DFT results

When the reaction [C2H5O]* + MoO2Cl2 → Cl* + [C2H5O]MoO2Cl at a full inhibitor layer of ethanol (bound by EtOH + OH* → C2H5O* + H2O; 4.7 per nm²) on a-Ta2O5 with an OH site density of 4.7 sites/nm² (at a gas pressure of 10 Pa, in a 1.27 nm² simulation cell) is calculated with transition-state theory on optB88-vdW//r²SCAN+rVV10 (remark: not checked against measurements; from a constrained structure, not a true saddle; one patch of a glass that a learned potential made; the adsorbed product is only the whole precursor, with a bridging ligand; the products lie above the transition state; the slab has a lower form; with estimated vibrations), the log10 of the net rate per site in s⁻¹, ignoring competing reactions (250 °C) is 3.6, the log10 of the net rate per site in s⁻¹, ignoring competing reactions (400 °C) is 2.9 and the log10 of the net rate per site in s⁻¹, ignoring competing reactions (550 °C) is 2.1. We ran CCSD(T)//ωB97X-D3(BJ) on gaseous MoSF2 (name: difluorosulfidomolybdenum) (remark: not checked against measurements; spin-contaminated) and found that its vertical ionization energy is 9.31 eV and its anion vertical detachment energy is 2.30 eV. We ran r²SCAN+rVV10 on oxygen-doped wurtzite Al0.75Sc0.25N (6.25% of the anion sites) with 2.08% compensating cation vacancies ((0001) film, in-plane biaxial strain +1%, a single quasi-random Al35Sc12N45O3 configuration) and found that its volume per cation site is 22.69 Å³, its c/a ratio is 1.522, its mean internal parameter u is 0.3974 and its mean in-plane stress (positive if tensile) is 3.3 GPa. When Mo on Ga's site in zinc-blende GaP (space group F-43m) (charge +1, 2 unpaired electrons, no free-carrier scattering) is calculated with HSE06 (partly with r²SCAN force constants) + T-matrix and Boltzmann transport (remark: the same calculation in r2SCAN missed its lab check on dopants that give free carriers; the defect's scattering is probably a little low; leaves out scattering by the defect's spin or reorientation; from a small supercell, whose images affect the defect strongly), the threshold defect concentration (lowering the lattice thermal conductivity at 300 K by 10%) is 1.1e+19 cm⁻³ and the threshold defect concentration (lowering the lattice thermal conductivity at 300 K by 50%) is 1.5e+20 cm⁻³.